Compound & Space group & System & Functional & Result \\
\hline
Nb$_2$WTiC$_4$ & R3m & (11$\bar{2}$0) surface plane, 7.7 Å thin film & GGA-PBEsol & WF 4.0 eV \\
Ba3PbV2O8 & Amm2 & - & MACE-MPA-0 (machine-learned potential) & ω$_{max}$(Γ) of the simulation cell 615.6 cm⁻¹; energy of mixing ΔE$_{mix}$ (reference states: Ba$_{2}$VO$_{4}$ and Pb$_{2}$VO$_{4}$, both in space group I4/mmm) -3.680 meV atom⁻¹ \\
Ag$_{4}$SiGeTe$_{6}$ & Cm, #8 & - & HSE06 hybrid DFT & E$_{form}$ -0.2 eV/atom \\
ZnPdTi$_{2}$ & I4/mmm, #139 & (100) face, 5.8 Å film & GGA-PBEsol & γ$_{surf}$ 1.8 J/m2 \\